First-principles data

cubic NbNi$_{4}$Rh (F$\bar{4}$3m), neutral rhodium-on-niobium antisite defect (Rh$_{\mathrm{Nb}}$), relative to the pure elements, supercell of 24 atoms by DFT-r2SCAN => formation energy 1.9 eV
monoclinic Cu$_{2}$Sn$_{7}$Sr$_{3}$ (P2/m), neutral vacant tin site (Va$_{\mathrm{Sn}}$) (site 3 of 4), relative to the pure elements, supercell of 24 atoms by DFT-PBEsol (remark: doubtful) => formation energy 1.1 eV
TaW3S3Se5 (Cm), neutral Ta interstitial, 24-atom cell, from the pure elements by PET-OMat-S (machine-learned potential) (remark: doubtful: it includes the strain energy of another functional's geometry) => formation energy 1.7 eV
tetragonal Al$_{4}$La$_{2}$MgZn$_{3}$ (P$\bar{4}$m2), neutral magnesium-on-lanthanum antisite defect (Mg$_{\mathrm{La}}$), relative to the pure elements, supercell of 30 atoms by DFT-HSE06 (remark: doubtful: it includes the strain energy of another functional's geometry) => formation energy 3.1 eV
glaserite-type LuO$_{8}$P$_{2}$Rb$_{3}$, neutral vacant rubidium site (Va$_{\mathrm{Rb}}$) (7-fold site), relative to the pure elements, supercell of 42 atoms by DFT-r2SCAN => formation energy 4.7 eV
tetragonal Ir$_{3}$PtSi$_{4}$Zr$_{2}$ (P$\bar{4}$m2), neutral zirconium-on-iridium antisite defect (Zr$_{\mathrm{Ir}}$) (4-fold site), relative to the pure elements, supercell of 40 atoms by AM05 (remark: doubtful: it includes the strain energy of another functional's geometry) => formation energy 1.2 eV
monoclinic B$_{2}$Ba$_{2}$O$_{6}$Sr (C2/m), neutral vacant boron site (Va$_{\mathrm{B}}$), relative to the pure elements, supercell of 33 atoms by MACE-MPA-0 (machine-learned potential) => formation energy 10.1 eV
monoclinic GeSbScTe$_{4}$ (Cm), neutral copper in an interstitial position (Cu$_{\mathrm{i}}$), relative to the pure elements, supercell of 42 atoms by PET-OMat-S (machine-learned potential) => formation energy -0.1 eV